Relaxed structures from a DFT study of C on As's site next to a vacancy of Ga in GaAs (F-43m)

They can include metastable forms and reference structures, such as a clean host or a free molecule. Learned potentials proposed many of the starting structures, and made any amorphous part.

A periodic cell (As107CGa107), relaxed in HSE06:
215
Lattice="0 0 -17.0037 17.0042 0 0 0 -17.0043 0" pbc="T T T"
Ga 14.162 -14.161 -16.957
Ga 2.811 -8.495 -16.998
Ga 8.511 -8.498 -16.999
Ga 14.171 -8.508 -17
Ga 11.349 -5.642 -16.995
Ga 2.886 -2.805 -16.968
Ga 8.499 -2.822 -16.996
Ga 2.757 -14.243 -16.783
Ga 14.208 -2.442 -16.562
As 12.777 -15.655 -15.598
As 7.081 -15.581 -15.587
C 1.501 -15.514 -15.64
As 9.941 -12.776 -15.591
As 15.669 -12.823 -15.583
As 4.263 -12.738 -15.557
As 1.413 -9.929 -15.587
As 7.091 -9.929 -15.588
As 12.781 -9.948 -15.583
As 4.256 -7.093 -15.592
As 9.928 -7.075 -15.579
As 15.585 -7.087 -15.582
As 1.443 -4.275 -15.613
As 7.061 -4.228 -15.584
As 12.749 -4.207 -15.563
As 9.924 -1.417 -15.586
As 4.222 -1.331 -15.579
Ga 2.634 -16.758 -14.473
Ga 14.223 -0.402 -14.542
Ga 0.212 -14.452 -14.447
Ga 5.669 -14.168 -14.155
Ga 11.361 -14.218 -14.181
Ga 2.82 -11.353 -14.152
Ga 8.516 -11.355 -14.177
Ga 14.223 -11.392 -14.187
Ga 0 -8.514 -14.174
Ga 5.663 -8.524 -14.167
Ga 11.348 -8.521 -14.174
Ga 2.856 -5.696 -14.151
Ga 8.473 -5.675 -14.17
Ga 14.134 -5.683 -14.196
Ga 5.638 -2.79 -14.172
Ga 8.5 -0.003 -14.184
Ga 11.287 -2.876 -14.131
Ga 0.231 -3.069 -13.921
As 15.609 -15.79 -13.055
As 1.381 -12.86 -12.859
As 4.169 -15.596 -12.847
As 9.919 -15.599 -12.76
As 12.776 -12.788 -12.782
As 9.93 -9.937 -12.756
As 15.593 -9.938 -12.762
As 4.257 -4.247 -12.758
As 7.078 -1.409 -12.757
As 12.757 -1.442 -12.81
As 1.454 -1.309 -12.847
As 7.095 -12.757 -12.748
As 4.239 -9.929 -12.746
As 1.415 -7.097 -12.749
As 7.073 -7.102 -12.75
As 12.749 -7.095 -12.747
As 9.87 -4.275 -12.728
As 15.538 -4.281 -12.729
Ga 14.236 -14.3 -11.513
Ga 5.615 -16.991 -11.399
Ga 2.825 -14.167 -11.38
Ga 0.006 -11.412 -11.401
Ga 2.841 -2.803 -11.378
Ga 11.361 -0.011 -11.373
Ga 16.956 -0.002 -11.41
Ga 8.506 -14.18 -11.338
Ga 11.358 -11.365 -11.35
Ga 5.668 -11.344 -11.336
Ga 2.83 -8.518 -11.324
Ga 8.508 -8.516 -11.338
Ga 14.175 -8.52 -11.344
Ga 0.011 -5.689 -11.316
Ga 5.666 -5.675 -11.328
Ga 11.324 -5.677 -11.333
Ga 8.477 -2.833 -11.322
Ga 14.136 -2.811 -11.329
As 1.393 -15.599 -9.975
As 7.056 -15.595 -9.95
As 12.795 -15.603 -9.977
As 15.58 -12.829 -10.001
As 4.24 -12.765 -9.936
As 9.929 -12.765 -9.925
As 1.4 -9.962 -9.948
As 7.084 -9.925 -9.919
As 12.76 -9.936 -9.925
As 4.24 -7.087 -9.912
As 9.918 -7.096 -9.912
As 15.583 -7.096 -9.915
As 7.07 -4.254 -9.902
As 12.747 -4.258 -9.919
As 1.417 -4.223 -9.942
As 4.24 -1.403 -9.934
As 9.932 -1.42 -9.94
As 15.59 -1.417 -9.938
Ga 2.804 -16.996 -8.527
Ga -0.001 -14.185 -8.532
Ga 5.658 -14.175 -8.514
Ga 11.368 -14.186 -8.534
Ga 14.186 -11.379 -8.541
Ga 2.83 -11.348 -8.511
Ga 8.507 -11.345 -8.507
Ga 0.005 -8.523 -8.51
Ga 5.667 -8.506 -8.499
Ga 11.344 -8.513 -8.5
Ga 2.825 -5.656 -8.504
Ga 8.503 -5.67 -8.493
Ga 14.172 -5.666 -8.497
Ga 5.65 -2.829 -8.497
Ga 11.335 -2.832 -8.501
Ga 16.999 -2.825 -8.506
Ga 8.503 0.001 -8.53
Ga 14.179 -0.001 -8.514
As 4.23 -15.588 -7.1
As 9.934 -15.591 -7.102
As 15.593 -15.591 -7.09
As 1.408 -12.765 -7.098
As 7.08 -12.758 -7.094
As 12.766 -12.767 -7.095
As 4.242 -9.923 -7.089
As 9.92 -9.923 -7.086
As 15.58 -9.925 -7.094
As 1.404 -7.077 -7.081
As 7.08 -7.085 -7.08
As 12.757 -7.084 -7.08
As 9.926 -4.25 -7.077
As 4.229 -4.241 -7.071
As 15.588 -4.243 -7.082
As 1.408 -1.409 -7.084
As 7.093 -1.414 -7.096
As 12.761 -1.413 -7.088
Ga 0.009 -16.988 -5.654
Ga 5.667 -16.995 -5.69
Ga 11.354 -17.001 -5.658
Ga 2.82 -14.176 -5.661
Ga 8.506 -14.171 -5.678
Ga 14.183 -14.176 -5.664
Ga 0.004 -11.332 -5.678
Ga 5.664 -11.34 -5.67
Ga 11.348 -11.338 -5.678
Ga 2.829 -8.502 -5.665
Ga 8.504 -8.502 -5.666
Ga 5.662 -5.662 -5.667
Ga 11.348 -5.664 -5.653
Ga 8.513 -2.826 -5.661
Ga 14.173 -2.824 -5.658
Ga 14.18 -8.48 -5.646
Ga 16.999 -5.648 -5.64
Ga 2.813 -2.819 -5.647
As 7.067 -15.577 -4.257
As 4.242 -12.751 -4.25
As 9.927 -12.752 -4.26
As 15.59 -12.74 -4.259
As 7.081 -9.917 -4.252
As 12.757 -9.915 -4.251
As 7.088 -4.249 -4.252
As 4.267 -1.413 -4.262
As 1.416 -15.586 -4.216
As 12.785 -15.591 -4.22
As 1.413 -9.922 -4.241
As 4.24 -7.073 -4.246
As 9.922 -7.083 -4.247
As 15.572 -7.025 -4.194
As 1.385 -4.205 -4.194
As 12.763 -4.235 -4.228
As 9.938 -1.412 -4.236
As 15.592 -1.406 -4.237
Ga 8.49 -16.998 -2.852
Ga 5.647 -14.165 -2.814
Ga 11.339 -14.17 -2.834
Ga 16.997 -14.138 -2.812
Ga 2.826 -11.352 -2.808
Ga 8.509 -11.331 -2.838
Ga 14.174 -11.333 -2.834
Ga 5.663 -8.496 -2.833
Ga 11.347 -8.492 -2.829
Ga 16.998 -8.491 -2.833
Ga 2.817 -5.656 -2.827
Ga 8.505 -5.665 -2.831
Ga 5.674 -2.829 -2.837
Ga 11.357 -2.828 -2.795
Ga 2.876 0.001 -2.818
Ga 14.177 -0.042 -2.779
Ga 14.18 -5.564 -2.722
Ga 16.932 -2.812 -2.741
As 9.887 -15.569 -1.437
As 4.221 -15.548 -1.36
As 1.447 -12.783 -1.358
As 12.766 -12.763 -1.419
As 7.081 -12.74 -1.422
As 4.238 -9.904 -1.416
As 9.93 -9.916 -1.415
As 15.588 -9.915 -1.418
As 1.393 -7.062 -1.407
As 7.085 -7.081 -1.414
As 12.759 -7.069 -1.399
As 4.246 -4.241 -1.418
As 9.915 -4.245 -1.407
As 1.438 -1.394 -1.353
As 7.089 -1.414 -1.424
As 15.606 -15.581 -1.35
As 12.771 -1.421 -1.338
As 15.499 -4.056 -1.196
As 0.884 -16.127 -0.438
Ga 5.675 -16.988 -0.026
Ga 11.304 -16.972 -0.03
Ga 8.491 -14.16 0
Ga 5.657 -11.331 -0.009
Ga 11.348 -11.344 0
Ga 17.001 -11.347 -0.013
Ga 5.667 -5.659 0.001
Ga 16.951 -5.64 -0.013

A periodic cell (As107CGa107, charge -1, net moment 1 μB), relaxed in HSE06:
215
Lattice="0 0 -17.0037 17.0042 0 0 0 -17.0043 0" pbc="T T T"
Ga 8.492 -14.166 -17.002
Ga 14.161 -14.163 -16.953
Ga 2.817 -8.493 -16.995
Ga 8.516 -8.495 -16.996
Ga 14.184 -8.497 -16.988
Ga 5.665 -5.664 -16.999
Ga 11.368 -5.63 -16.986
Ga 16.993 -5.619 -16.996
Ga 8.503 -2.825 -16.992
Ga 2.863 -2.846 -16.943
Ga 2.757 -14.254 -16.774
Ga 14.256 -2.424 -16.491
As 7.081 -15.586 -15.586
As 12.769 -15.645 -15.593
C 1.503 -15.521 -15.634
As 9.936 -12.771 -15.592
As 15.67 -12.822 -15.582
As 4.265 -12.742 -15.555
As 1.414 -9.927 -15.585
As 7.092 -9.926 -15.587
As 12.785 -9.946 -15.583
As 4.249 -7.087 -15.585
As 9.937 -7.07 -15.578
As 15.589 -7.069 -15.578
As 1.406 -4.24 -15.562
As 7.061 -4.229 -15.582
As 9.93 -1.419 -15.584
As 4.207 -1.338 -15.579
As 12.774 -4.21 -15.543
Ga 14.215 -0.41 -14.546
Ga 2.598 -16.789 -14.438
Ga 0.208 -14.459 -14.446
Ga 16.86 -2.764 -14.292
Ga 5.667 -14.175 -14.151
Ga 11.356 -14.21 -14.183
Ga 2.819 -11.354 -14.152
Ga 8.512 -11.354 -14.177
Ga 14.225 -11.39 -14.184
Ga 0 -8.502 -14.176
Ga 5.658 -8.519 -14.172
Ga 11.351 -8.521 -14.171
Ga 2.828 -5.667 -14.166
Ga 8.475 -5.674 -14.169
Ga 5.628 -2.791 -14.175
Ga 8.502 -0.007 -14.182
Ga 14.157 -5.669 -14.145
Ga 11.297 -2.878 -14.13
As 15.608 -15.797 -13.057
As 1.383 -12.865 -12.858
As 1.39 -1.371 -12.912
As 4.168 -15.606 -12.849
As 9.922 -15.601 -12.759
As 12.776 -12.787 -12.781
As 9.929 -9.938 -12.756
As 15.597 -9.936 -12.761
As 7.071 -7.101 -12.75
As 15.589 -4.254 -12.76
As 4.247 -4.245 -12.761
As 12.769 -1.456 -12.799
As 7.076 -1.411 -12.757
As 7.095 -12.76 -12.748
As 4.24 -9.929 -12.746
As 1.416 -7.09 -12.75
As 12.75 -7.104 -12.741
As 9.875 -4.277 -12.726
Ga 14.239 -14.306 -11.519
Ga 5.61 -16.997 -11.395
Ga 2.828 -14.177 -11.38
Ga 0.008 -11.413 -11.403
Ga 2.799 -2.782 -11.428
Ga 11.369 -0.018 -11.377
Ga 16.987 -0.027 -11.443
Ga 8.507 -14.185 -11.337
Ga 11.359 -11.364 -11.348
Ga 5.666 -11.346 -11.337
Ga 2.825 -8.512 -11.331
Ga 8.506 -8.515 -11.338
Ga 14.18 -8.52 -11.336
Ga -0.001 -5.663 -11.342
Ga 5.658 -5.667 -11.335
Ga 11.329 -5.682 -11.329
Ga 14.161 -2.858 -11.35
Ga 8.478 -2.835 -11.324
As 1.391 -15.608 -9.981
As 12.799 -15.606 -9.977
As 15.581 -12.833 -10.003
As 1.418 -4.219 -9.956
As 4.226 -1.415 -9.95
As 15.593 -1.422 -9.958
As 7.057 -15.599 -9.949
As 4.24 -12.768 -9.936
As 9.931 -12.767 -9.924
As 1.401 -9.962 -9.948
As 7.084 -9.926 -9.919
As 12.761 -9.939 -9.92
As 4.239 -7.085 -9.915
As 9.917 -7.098 -9.909
As 15.592 -7.093 -9.92
As 7.068 -4.254 -9.903
As 12.75 -4.263 -9.915
As 9.935 -1.422 -9.94
Ga 2.808 -17.003 -8.535
Ga 0.002 -14.194 -8.538
Ga 5.658 -14.179 -8.514
Ga 11.372 -14.189 -8.535
Ga 2.83 -11.35 -8.513
Ga 14.189 -11.382 -8.539
Ga 8.508 -11.346 -8.506
Ga 0.002 -8.521 -8.512
Ga 5.664 -8.504 -8.502
Ga 11.345 -8.514 -8.497
Ga 8.503 -5.669 -8.493
Ga 14.176 -5.673 -8.499
Ga 2.82 -5.647 -8.514
Ga 5.642 -2.824 -8.506
Ga 11.34 -2.836 -8.502
Ga 17 -2.825 -8.52
Ga 8.505 -0.003 -8.529
Ga 14.19 -0.014 -8.525
As 4.23 -15.592 -7.101
As 9.937 -15.593 -7.101
As 15.595 -15.596 -7.092
As 1.409 -12.77 -7.099
As 7.081 -12.761 -7.093
As 12.769 -12.771 -7.092
As 4.243 -9.924 -7.089
As 9.921 -9.925 -7.084
As 15.583 -9.928 -7.091
As 1.406 -7.075 -7.083
As 7.081 -7.086 -7.08
As 12.759 -7.086 -7.076
As 9.927 -4.251 -7.076
As 4.229 -4.241 -7.073
As 15.592 -4.244 -7.085
As 1.409 -1.412 -7.088
As 7.092 -1.417 -7.097
As 12.766 -1.415 -7.09
Ga 0.012 -16.993 -5.654
Ga 5.668 -16.999 -5.69
Ga 2.82 -14.181 -5.661
Ga 8.508 -14.174 -5.677
Ga 14.187 -14.182 -5.662
Ga 0.006 -11.337 -5.678
Ga 5.664 -11.342 -5.669
Ga 11.351 -11.34 -5.676
Ga 2.829 -8.501 -5.666
Ga 8.505 -8.502 -5.664
Ga 5.662 -5.661 -5.667
Ga 8.514 -2.826 -5.661
Ga 14.178 -2.828 -5.658
Ga 11.358 0 -5.658
Ga 14.184 -8.48 -5.643
Ga 11.352 -5.663 -5.65
Ga 17.002 -5.646 -5.64
Ga 2.813 -2.821 -5.648
As 7.069 -15.579 -4.256
As 9.929 -12.754 -4.258
As 15.593 -12.744 -4.256
As 7.083 -9.919 -4.251
As 7.091 -4.25 -4.25
As 4.268 -1.416 -4.26
As 1.418 -15.59 -4.213
As 12.788 -15.596 -4.216
As 4.242 -12.755 -4.25
As 1.415 -9.925 -4.242
As 12.76 -9.915 -4.248
As 4.242 -7.075 -4.247
As 9.925 -7.083 -4.245
As 15.576 -7.023 -4.191
As 1.388 -4.206 -4.19
As 12.767 -4.236 -4.223
As 9.942 -1.414 -4.234
As 15.595 -1.409 -4.234
Ga 8.492 -17.002 -2.85
Ga 5.647 -14.169 -2.811
Ga 11.341 -14.174 -2.832
Ga 16.999 -14.144 -2.805
Ga 2.827 -11.355 -2.806
Ga 8.512 -11.332 -2.835
Ga 14.178 -11.334 -2.831
Ga 5.665 -8.497 -2.831
Ga 11.353 -8.488 -2.825
Ga 17.002 -8.491 -2.831
Ga 2.82 -5.659 -2.822
Ga 8.511 -5.663 -2.826
Ga 5.674 -2.834 -2.833
Ga 11.369 -2.82 -2.788
Ga 14.174 -0.052 -2.771
Ga 2.876 -0.005 -2.811
Ga 14.191 -5.554 -2.709
Ga 16.933 -2.812 -2.731
As 4.224 -15.552 -1.357
As 9.892 -15.575 -1.434
As 1.451 -12.788 -1.353
As 12.768 -12.764 -1.418
As 7.084 -12.744 -1.421
As 4.241 -9.908 -1.415
As 9.933 -9.915 -1.414
As 15.59 -9.914 -1.415
As 1.396 -7.067 -1.406
As 7.089 -7.082 -1.412
As 12.767 -7.066 -1.395
As 4.247 -4.243 -1.415
As 9.924 -4.244 -1.404
As 7.091 -1.417 -1.421
As 15.605 -15.586 -1.345
As 1.447 -1.402 -1.344
As 12.792 -1.438 -1.318
As 15.511 -4.055 -1.178
As 0.885 -16.136 -0.431
Ga 5.668 -17.001 -0.016
Ga 11.318 -16.979 -0.031
Ga 0.001 -11.346 -0.011
Ga 5.659 -11.334 -0.007
Ga 11.352 -11.344 0.001

A periodic cell (As107CGa107), relaxed in HSE06:
215
Lattice="0 0 -17.0037 17.0042 0 0 0 -17.0043 0" pbc="T T T"
Ga 2.841 -8.493 -16.997
Ga 8.498 -8.498 -16.999
Ga 8.494 -2.841 -17
As 1.403 -15.675 -15.669
As 1.568 -4.161 -15.664
As 4.155 -1.585 -15.685
As 15.676 -1.402 -15.669
As 7.049 -15.626 -15.597
As 12.767 -15.596 -15.596
As 4.244 -12.766 -15.594
As 9.914 -12.769 -15.592
As 15.597 -12.766 -15.596
As 1.422 -9.921 -15.589
As 7.087 -9.928 -15.587
As 12.769 -9.914 -15.592
As 4.265 -7.089 -15.574
As 9.93 -7.087 -15.586
As 15.624 -7.048 -15.595
As 7.096 -4.263 -15.572
As 12.766 -4.243 -15.593
As 9.923 -1.42 -15.59
Ga 0.017 -14.23 -14.226
Ga 5.657 -14.188 -14.181
Ga 11.342 -14.185 -14.182
Ga 2.834 -11.347 -14.176
Ga 8.502 -11.347 -14.174
Ga 14.183 -11.344 -14.181
Ga 0.01 -8.492 -14.181
Ga 5.672 -8.51 -14.166
Ga 11.345 -8.506 -14.173
Ga 8.512 -5.674 -14.164
Ga 14.183 -5.661 -14.178
Ga 2.835 -5.64 -14.196
Ga 0.057 -2.838 -14.237
Ga 5.635 -2.835 -14.204
Ga 11.346 -2.835 -14.175
Ga 2.832 -0.073 -14.25
Ga 8.49 -0.012 -14.182
Ga 14.228 -0.019 -14.227
As 4.241 -15.626 -12.791
As 9.917 -15.594 -12.761
As 15.598 -15.596 -12.768
As 1.413 -12.783 -12.783
As 7.081 -12.765 -12.757
As 12.756 -12.755 -12.762
As 4.251 -9.928 -12.752
As 9.922 -9.923 -12.755
As 15.596 -9.915 -12.762
As 1.426 -7.075 -12.761
As 12.764 -7.082 -12.756
As 15.619 -4.242 -12.783
As 1.424 -1.423 -12.759
As 7.075 -1.425 -12.763
As 12.784 -1.412 -12.782
As 7.092 -7.091 -12.746
As 4.267 -4.263 -12.743
As 9.93 -4.251 -12.75
Ga 2.827 -14.196 -11.361
Ga 14.175 -14.177 -11.352
Ga 0.008 -11.347 -11.355
Ga 14.19 -2.83 -11.355
Ga 11.345 -0.009 -11.355
Ga 8.498 -14.181 -11.34
Ga 5.664 -11.347 -11.336
Ga 11.338 -11.341 -11.341
Ga 2.839 -8.498 -11.34
Ga 8.505 -8.507 -11.333
Ga 14.179 -8.501 -11.339
Ga 0.009 -5.66 -11.346
Ga 5.674 -5.674 -11.326
Ga 11.346 -5.667 -11.333
Ga 2.838 -2.842 -11.345
Ga 8.496 -2.841 -11.342
Ga 0.004 -0.006 -11.344
Ga 5.655 -0.012 -11.348
As 1.419 -15.592 -9.92
As 7.077 -15.595 -9.922
As 12.752 -15.587 -9.929
As 4.246 -12.769 -9.925
As 9.916 -12.755 -9.922
As 15.589 -12.751 -9.93
As 1.417 -9.916 -9.922
As 7.083 -9.923 -9.916
As 12.755 -9.916 -9.922
As 4.252 -7.087 -9.908
As 9.923 -7.083 -9.915
As 15.595 -7.077 -9.921
As 7.088 -4.251 -9.908
As 1.421 -4.248 -9.915
As 12.768 -4.246 -9.922
As 4.248 -1.42 -9.915
As 9.916 -1.415 -9.922
As 15.593 -1.417 -9.919
Ga 5.656 -14.185 -8.496
Ga 11.331 -14.174 -8.507
Ga 17.002 -14.167 -8.508
Ga 2.828 -11.34 -8.501
Ga 8.497 -11.341 -8.5
Ga 14.172 -11.333 -8.507
Ga 0.008 -8.485 -8.493
Ga 5.665 -8.506 -8.493
Ga 11.339 -8.5 -8.5
Ga 2.834 -5.663 -8.493
Ga 8.505 -5.667 -8.492
Ga 14.183 -5.659 -8.495
Ga 0.008 -2.828 -8.493
Ga 5.664 -2.835 -8.493
Ga 11.338 -2.83 -8.5
Ga 2.826 -0.01 -8.493
Ga 8.483 -0.009 -8.493
Ga 14.167 0.001 -8.508
As 4.243 -15.596 -7.071
As 9.909 -15.587 -7.086
As 15.581 -15.578 -7.096
As 1.417 -12.756 -7.08
As 7.077 -12.755 -7.083
As 12.748 -12.746 -7.09
As 4.247 -9.914 -7.069
As 9.916 -9.916 -7.083
As 15.589 -9.908 -7.086
As 1.413 -7.055 -7.055
As 7.083 -7.082 -7.074
As 12.756 -7.076 -7.082
As 4.245 -4.243 -7.072
As 9.916 -4.245 -7.071
As 15.597 -4.241 -7.071
As 1.415 -1.413 -7.066
As 7.056 -1.412 -7.054
As 12.758 -1.414 -7.081
Ga 16.986 -16.987 -5.66
Ga 2.819 -14.188 -5.651
Ga 8.486 -14.177 -5.663
Ga 14.164 -14.164 -5.674
Ga -0.001 -11.329 -5.67
Ga 5.657 -11.344 -5.655
Ga 11.331 -11.333 -5.666
Ga 8.499 -8.501 -5.66
Ga 14.176 -8.487 -5.662
Ga 5.659 -5.661 -5.655
Ga 11.343 -5.659 -5.656
Ga 14.186 -2.819 -5.652
Ga 11.33 0.001 -5.671
Ga 2.828 -8.48 -5.646
Ga 0.018 -5.612 -5.611
Ga 2.834 -2.833 -5.634
Ga 8.483 -2.83 -5.648
Ga 5.611 -0.019 -5.61
As 12.743 -15.578 -4.258
As 15.581 -12.74 -4.257
As 1.412 -15.602 -4.235
As 7.071 -15.596 -4.241
As 4.242 -12.766 -4.241
As 9.909 -12.751 -4.25
As 1.42 -9.915 -4.242
As 7.077 -9.915 -4.243
As 12.753 -9.908 -4.249
As 9.918 -7.077 -4.244
As 15.598 -7.068 -4.24
As 4.243 -7.047 -4.213
As 1.403 -4.165 -4.164
As 7.055 -4.242 -4.219
As 12.767 -4.241 -4.242
As 4.17 -1.402 -4.162
As 9.919 -1.417 -4.245
As 15.602 -1.409 -4.236
Ga 14.177 -16.986 -2.852
Ga 16.987 -14.179 -2.852
Ga 5.612 -14.23 -2.817
Ga 11.33 -14.167 -2.836
Ga 2.827 -11.346 -2.824
Ga 8.483 -11.346 -2.826
Ga 14.168 -11.329 -2.836
Ga 0.006 -8.49 -2.828
Ga 5.657 -8.492 -2.824
Ga 11.345 -8.485 -2.826
Ga 8.492 -5.66 -2.826
Ga 2.833 -5.591 -2.772
Ga 14.227 -5.612 -2.817
Ga 5.6 -2.838 -2.776
Ga 11.345 -2.827 -2.826
Ga 8.494 -0.006 -2.83
Ga 0.159 -2.569 -2.675
Ga 2.57 -0.161 -2.674
C 1.124 -1.122 -1.711
As 4.169 -15.675 -1.432
As 9.919 -15.592 -1.416
As 15.603 -15.602 -1.422
As 1.415 -12.772 -1.419
As 7.055 -12.783 -1.422
As 12.759 -12.756 -1.418
As 4.249 -9.921 -1.412
As 9.917 -9.916 -1.418
As 15.596 -9.915 -1.414
As 1.428 -7.071 -1.407
As 7.077 -7.074 -1.408
As 12.784 -7.055 -1.421
As 9.923 -4.248 -1.414
As 15.675 -4.165 -1.431
As 7.08 -1.422 -1.411
As 12.773 -1.413 -1.42
As 4.173 -4.157 -1.263
Ga 0.16 -0.161 -0.264
Ga 2.833 -14.208 -0.002
Ga 8.478 -14.196 -0.008
Ga 14.187 -14.188 -0.016
Ga 0.01 -11.346 -0.007
Ga 5.663 -11.347 0
Ga 11.337 -11.34 -0.006
Ga 14.192 -8.481 -0.006
Ga 11.346 -5.663 0
Ga 0.06 -5.594 -0.001
Ga 5.642 -5.639 0
Ga 14.204 -2.833 -0.001
Ga 5.589 -0.073 -0.001
Ga 11.345 -0.009 -0.008
